* Mo2N (I41/amd): RPBE//rev-vdW-DF2 (remark: not checked against measurements; has imaginary modes) enthalpy of formation at 298 K from solid Mo and N2 gas at 1 bar (harmonic approximation) -0.148 eV per atom
* ZrI3 (P63/mcm): optB88-vdW//rev-vdW-DF2 (remark: not checked against measurements; has imaginary modes) enthalpy of formation at 298 K from solid Zr and I2 gas at 1 bar (harmonic approximation) -1.324 eV per atom
* orthorhombic titanium tetrafluoride (Pnma): rev-vdW-DF2 (remark: not checked against measurements; has imaginary modes) enthalpy of formation at 298 K from solid Ti and F2 gas at 1 bar (harmonic approximation) -3.428 eV per atom
* B2 NiAl (Pm-3m): r2SCAN+rVV10//rev-vdW-DF2 formation enthalpy at 298 K including harmonic vibrational contributions -0.667 eV per atom
* monoclinic molybdenum oxytrichloride (P21/c): RPBE//rev-vdW-DF2 (remark: not checked against measurements; has imaginary modes; open d shells are described poorly without a U) ΔHf(298 K), harmonic, vs. Mo(s), O2(g, 1 bar) and Cl2(g, 1 bar) -1.093 eV per atom
* triclinic niobium pentaiodide (P-1): optB88-vdW//rev-vdW-DF2 (remark: not checked against measurements; has imaginary modes) enthalpy of formation at 298 K from solid Nb and I2 gas at 1 bar (harmonic approximation) -0.832 eV per atom
* β-silicon nitride (P63/m): r2SCAN+rVV10//rev-vdW-DF2 (remark: not checked against measurements; has imaginary modes) enthalpy of formation at 298 K from solid Si and N2 gas at 1 bar (harmonic approximation) -1.313 eV per atom
* tetragonal zinc bromide (I41/acd): r2SCAN+rVV10//rev-vdW-DF2 (remark: not checked against measurements) enthalpy of formation at 298 K from solid Zn and Br2 gas at 1 bar (harmonic approximation) -1.207 eV per atom
* NbP2 (C2/m): optB88-vdW//rev-vdW-DF2 (remark: not checked against measurements) ΔfH at T = 298 K, harmonic, referenced to Nb(s) + black P -0.710 eV per atom
* C14 HfAl2 (P63/mmc): r2SCAN+rVV10//rev-vdW-DF2 formation enthalpy at 298 K including harmonic vibrational contributions -0.514 eV per atom
* epsilon-titanium monoxide: r2SCAN+rVV10//rev-vdW-DF2 (remark: not checked against measurements) enthalpy of formation at 298 K from solid Ti and O2 gas at 1 bar (harmonic approximation) -2.871 eV per atom
* fluorite-type NbH2 (Fm-3m): r2SCAN+rVV10//rev-vdW-DF2 (remark: not checked against measurements) enthalpy of formation at 298 K from solid Nb and H2 gas at 1 bar (harmonic approximation) -0.255 eV per atom
* tetragonal Hf5Si4 (P41212): r2SCAN+rVV10//rev-vdW-DF2 formation enthalpy at 298 K including harmonic vibrational contributions -0.867 eV per atom
* tetragonal diplatinum silicide: RPBE//rev-vdW-DF2 formation enthalpy at 298 K including harmonic vibrational contributions -0.709 eV per atom
* AlB2-type scandium diboride: r2SCAN+rVV10//rev-vdW-DF2 (remark: not checked against measurements; counts from a magnetic state of an element, which rev-vdW-DF2 finds nonmagnetic) formation enthalpy at 298 K including harmonic vibrational contributions -0.936 eV per atom
* Nb3B2 (P4/mbm): r2SCAN+rVV10//rev-vdW-DF2 (remark: not checked against measurements) formation enthalpy at 298 K including harmonic vibrational contributions -0.734 eV per atom
* hexagonal Pt2B (P63/mmc): optB88-vdW//rev-vdW-DF2 (remark: not checked against measurements) formation enthalpy at 298 K including harmonic vibrational contributions -0.162 eV per atom
* orthorhombic tungsten(II) chloride (Cmce): RPBE//rev-vdW-DF2 (remark: not checked against measurements) enthalpy of formation at 298 K from solid W and Cl2 gas at 1 bar (harmonic approximation) -0.659 eV per atom
* anti-bixbyite zinc nitride: RPBE//rev-vdW-DF2 (remark: not checked against measurements) enthalpy of formation at 298 K from solid Zn and N2 gas at 1 bar (harmonic approximation) 0.237 eV per atom
* orthorhombic palladium tetrafluoride (Fdd2): RPBE//rev-vdW-DF2 (remark: not checked against measurements; counts from a falsely ferromagnetic state of an element) enthalpy of formation at 298 K from solid Pd and F2 gas at 1 bar (harmonic approximation) -1.063 eV per atom
* IrF6 (Pnma): RPBE//rev-vdW-DF2 (remark: not checked against measurements; open d shells are described poorly without a U) enthalpy of formation at 298 K from solid Ir and F2 gas at 1 bar (harmonic approximation) -1.408 eV per atom
* NbO (Pm-3m): RPBE//rev-vdW-DF2 (remark: not checked against measurements; has imaginary modes) enthalpy of formation at 298 K from solid Nb and O2 gas at 1 bar (harmonic approximation) -1.842 eV per atom
* monoclinic hafnium tetrachloride (P2/c): optB88-vdW//rev-vdW-DF2 (remark: not checked against measurements; has imaginary modes) enthalpy of formation at 298 K from solid Hf and Cl2 gas at 1 bar (harmonic approximation) -2.062 eV per atom
* Ti7Cl16 (Pnnm): r2SCAN+rVV10//rev-vdW-DF2 (remark: not checked against measurements; open d shells are described poorly without a U; a lower electronic state may exist) enthalpy of formation at 298 K from solid Ti and Cl2 gas at 1 bar (harmonic approximation) -1.920 eV per atom